Task: estimate the r²SCAN+rVV10 result for Ag$_{2}$CsS$_{3}$SeV (space group Ama2).
Answer: net spin moment 0.00 μ_B/atom

Task: estimate the r²SCAN result for AgS$_{2}$Sc (space group I-42d).
Answer: net spin moment 0.00 μ_B/atom

Q: What does r²SCAN give for H$_{6}$KMg$_{2}$Na (space group R32)?
A: The net spin moment is 0.00 μ_B/atom.

Q: What does r²SCAN give for C$_{6}$Nb$_{3}$Ta$_{4}$ (space group R3)?
A: The net spin moment is 0.00 μ_B/atom.

Q: What does r²SCAN give for Ba2Sb2O5 (space group P21/m)?
A: The net spin moment is 0.00 μ_B/atom.

Q: What does r²SCANh give for NO$_{39}$Pb$_{8}$TcTi$_{15}$ (space group Cm) (remark: the magnetic order is undecided)?
A: The net spin moment is 0.03 μ_B/atom.

Task: estimate the r²SCAN result for Mg15ZnS16 (space group I-43m).
Answer: net spin moment 0.00 μ_B/atom

Task: estimate the r²SCAN+rVV10 result for TeO2 (space group Ia-3).
Answer: net spin moment 0.00 μ_B/atom

Q: What does r²SCAN give for HfTiO4 (space group R3)?
A: The net spin moment is 0.00 μ_B/atom.

Q: What does r²SCAN0 give for Ba$_{26}$NO$_{26}$Tm (space group Imm2) (remark: 4f moments left out)?
A: The net spin moment is 0.00 μ_B/atom.

Q: What does r²SCAN give for Al$_{2}$CoMo$_{3}$Ti$_{2}$ (space group C2/m) (remark: the magnetic order is undecided)?
A: The net spin moment is 0.00 μ_B/atom.

Task: estimate the GGA-PBEsol result for CdF$_{4}$Sn (space group Pnna).
Answer: net spin moment 0.00 μ_B/atom

Task: estimate the r²SCAN result for bismuth orthoborate (space group P2$_{1}$2$_{1}$2$_{1}$).
Answer: net spin moment 0.00 μ_B/atom

Task: estimate the r²SCAN+rVV10 result for CdF$_{2}$·2H$_{2}$O (space group P4$_{2}$/nmc).
Answer: net spin moment 0.00 μ_B/atom

Q: What does r²SCAN give for Mo$_{3}$Re$_{2}$W$_{3}$Zr$_{4}$ (space group C2/m)?
A: The net spin moment is 0.00 μ_B/atom.

Q: What does r²SCAN give for SrNpO4 (space group Cmmm)?
A: The net spin moment is 0.00 μ_B/atom.